Computed values

Calculations on defective SrTiO$_3$ in the perovskite structure with 1 Sr vacancy and 1 Ti-site W per 4 f.u. (lowest-energy config. found, stress = 0, SG P1, pseudocubic a ≤ b ≤ c) with PBEsol (remark: the same calculation in r2SCAN+rVV10 missed its lab check; the cell is polar, so this may be a frozen ferroelectric's response; omits the quantum motion that keeps real SrTiO3 non-polar) yield a frequency of the a-polarised soft phonon of 83 cm^-1, a soft-mode wavenumber along b of 116 cm^-1, a c-axis soft-mode frequency of 126 cm^-1, a relative weight of the soft mode in the phonon part of the permittivity (E ∥ a) of 0.13, a soft-mode fraction of the ionic dielectric constant along b of 0.12 and a relative weight of the soft mode in the phonon part of the permittivity (E ∥ c) of 0.29. With PBEsol, we obtain for rock-salt-structured MgO with Mg-site Be substitution (1 in 16 f.u.) ((001) film clamped to the lattice of VN, space group Cm, pseudocubic axes a ≤ b) (remark: the same calculation in r2SCAN+rVV10 missed its lab check; r2SCAN+rVV10 missed a lab check of how strain shifts anatase's soft mode) a frequency of the a-polarised soft phonon of 160 cm^-1, a soft-mode wavenumber along b of 160 cm^-1, a c-axis soft-mode frequency of 317 cm^-1, a relative weight of the soft mode in the phonon part of the permittivity (E ∥ a) of 0.21, a soft-mode fraction of the ionic dielectric constant along b of 0.21 and a relative weight of the soft mode in the phonon part of the permittivity (E ∥ c) of 0.16. With PBEsol, we obtain for rock-salt-structured MgO with Mg-site Be substitution (1 in 16 f.u.) (epitaxial (001) film, in-plane biaxial strain of -2%, monoclinic Cm, pseudocubic a ≤ b) (remark: the same calculation in r2SCAN+rVV10 missed its lab check; r2SCAN+rVV10 missed a lab check of how strain shifts anatase's soft mode) a frequency of the a-polarised soft phonon of 394 cm^-1, a soft-mode wavenumber along b of 394 cm^-1, a c-axis soft-mode frequency of 336 cm^-1, a relative weight of the soft mode in the phonon part of the permittivity (E ∥ a) of 0.15, a soft-mode fraction of the ionic dielectric constant along b of 0.15 and a relative weight of the soft mode in the phonon part of the permittivity (E ∥ c) of 0.42. With r2SCAN+rVV10, we obtain for rutile TiO$_2$ ((111)-oriented film at 50% of the full misfit strain on RuO$_2$, C2/m symmetry, axes of the ideal rutile cell, a ≤ b) (remark: this method missed its lab check; its symmetry isn't settled; r2SCAN+rVV10 missed a lab check of how strain shifts anatase's soft mode; undoped rutile TiO2 comes out much too soft) a frequency of the a-polarised soft phonon of 86 cm^-1, a soft-mode wavenumber along b of 86 cm^-1, a c-axis soft-mode frequency of 74 cm^-1, a relative weight of the soft mode in the phonon part of the permittivity (E ∥ a) of 0.22, a soft-mode fraction of the ionic dielectric constant along b of 0.22 and a relative weight of the soft mode in the phonon part of the permittivity (E ∥ c) of 0.47. Calculations on CaTiO$_3$ in the perovskite structure with 1 Y and 1 Al substituting for Ca and Ti, respectively, per 8 f.u. (P1, one SQS, σ$_{ij}$ = 0, pseudocubic frame with a ≤ b ≤ c) with LDA (remark: the same calculation in r2SCAN+rVV10 missed its lab check; the cell is polar, so this may be a frozen ferroelectric's response) yield a frequency of the a-polarised soft phonon of 94 cm^-1, a soft-mode wavenumber along b of 94 cm^-1, a c-axis soft-mode frequency of 137 cm^-1, a relative weight of the soft mode in the phonon part of the permittivity (E ∥ a) of 0.11, a soft-mode fraction of the ionic dielectric constant along b of 0.13 and a relative weight of the soft mode in the phonon part of the permittivity (E ∥ c) of 0.36. Calculations on the Ca$_3$Hf$_2$O$_7$ member of the Ruddlesden-Popper homologous series ((001) film at -2% biaxial strain, space group Cmc21, the ideal Ruddlesden-Popper cell's axes a ≤ b) with r2SCAN+rVV10 (remark: this method missed its lab check; r2SCAN+rVV10 missed a lab check of how strain shifts anatase's soft mode) yield a frequency of the a-polarised soft phonon of 97 cm^-1, a soft-mode wavenumber along b of 97 cm^-1, a c-axis soft-mode frequency of 81 cm^-1, a relative weight of the soft mode in the phonon part of the permittivity (E ∥ a) of 0.14, a soft-mode fraction of the ionic dielectric constant along b of 0.14 and a relative weight of the soft mode in the phonon part of the permittivity (E ∥ c) of 0.17. Calculations on a superlattice built from repeated rutile TiO$_2$/SnO$_2$ (001) bilayers (sublayers of 2 and 1 cation planes, stress-free P21/c structure, axes as in undistorted rutile, ordered a ≤ b) with r2SCAN+rVV10 (remark: this method missed its lab check; the rutile cell can't hold a distortion that may lower it; undoped rutile TiO2 comes out much too soft) yield a frequency of the a-polarised soft phonon of 198 cm^-1, a soft-mode wavenumber along b of 192 cm^-1, a c-axis soft-mode frequency of 232 cm^-1, a relative weight of the soft mode in the phonon part of the permittivity (E ∥ a) of 0.87, a soft-mode fraction of the ionic dielectric constant along b of 0.89 and a relative weight of the soft mode in the phonon part of the permittivity (E ∥ c) of 0.19. Calculations on Zr-substituted perovskite CaTiO$_3$ (5 Zr on Ti sites per 8 formula units) (P1, one SQS, σ$_{ij}$ = 0, pseudocubic frame with a ≤ b ≤ c) with LDA (remark: the same calculation in r2SCAN+rVV10 missed its lab check; the cell is polar, so this may be a frozen ferroelectric's response) yield a frequency of the a-polarised soft phonon of 72 cm^-1, a soft-mode wavenumber along b of 203 cm^-1, a c-axis soft-mode frequency of 182 cm^-1, a relative weight of the soft mode in the phonon part of the permittivity (E ∥ a) of 0.25, a soft-mode fraction of the ionic dielectric constant along b of 0.26 and a relative weight of the soft mode in the phonon part of the permittivity (E ∥ c) of 0.13.